Simulation summary

- monoclinic HfO2(001) slab supported on non-crystalline SiO2, O vacancy (charge +2; 4.6 Å into the amorphous SiO2 from the interface; nearest its centre are Si at 1.7 Å, O at 1.9 Å and O at 2.1 Å) in a stack: PBEsol on HSE06 geometries (remark: atoms' shifts narrowly missed their lab check; one small model of the interface) defect-induced initial-state ΔEB(Si 2p) for one atom at a distance of 1.7 Å from the defect center 2.25 eV, defect-induced initial-state ΔEB(O 1s) for one atom at a distance of 1.9 Å from the defect center 1.65 eV, defect-induced initial-state ΔEB(O 1s) for one atom at a distance of 2.1 Å from the defect center 1.97 eV, defect-induced initial-state ΔEB(O 1s) for one atom at a distance of 2.2 Å from the defect center 3.36 eV, defect-induced initial-state ΔEB(O 1s) for one atom at a distance of 2.4 Å from the defect center 3.00 eV, defect-induced initial-state ΔEB(O 1s) for one atom at a distance of 2.5 Å from the defect center 1.63 eV